DFT results

r²SCAN gives tetragonal Cm2ReO5 in I4/m, No. 87 an electron effective mass of 2.30 mₑ.